Computed values

| Crystal | Symmetry | System | Theory | Remark | Result |
|---|---|---|---|---|---|
| BaZn2AgGe | I4mm | - | BLYP | doubtful: it includes the strain energy of another functional's geometry | ΔEf -0.33 eV per atom |
| HgAg2GeSe3Te | Cm | at 2 GPa | HSE | - | volume 26.9 A^3/atom |
| BaGeSb | P-6m2 | on the lattice of BaGeAs | WC | doubtful | ⟨vF⟩ 6.716 10⁵ m/s |
| eta-Sn4Au | Ccce | -0.8% uniaxial strain along [100] | optB88-vdW | - | density of states N(E) averaged over approximately EF ± 0.2 eV 0.436 states/eV per atom |
| PtCoGe | F-43m | - | PET-OMat-S (machine-learned potential) | - | minimum optical phonon frequency ω_min at the Γ point (imaginary modes negative) 183.1 cm^-1 |
| In3Se2S2 | C2/m | - | HSEsol | - | volume 23.1 A^3/atom |
| Mg5Y | P6/mmm | - | r²SCAN+SOC | - | density of states N(E) averaged over approximately EF ± 0.2 eV 0.520 states/eV per atom |
| Ga2AgCuSe2Te2 | P1 | on the lattice of CuAgAl2Se2Te2 | PET-OMat-S (machine-learned potential) | - | minimum optical phonon frequency ω_min at the Γ point (imaginary modes negative) 38.96 cm^-1 |
| PdRb2F3Cl | Amm2 | - | GGA-PBEsol | - | static dielectric constant 5.4 |
| PdCaGe | P63/mmc | - | GGA-PBEsol | - | volume 20.1 A^3/atom |
| ordered Mg0.5Hg0.5Se | P-4m2 | +3.6% biaxial strain in the (001) plane, other dimensions held | PET-OMat-S (machine-learned potential) | - | E_strain 20.27 meV per atom; average of the two in-plane principal stresses (tension taken as positive) 2.890 GPa |
| Au2Ag2CaSrSi4 | C222 | - | MACE-MPA-0 (machine-learned potential) | - | volume 19.9 A^3/atom |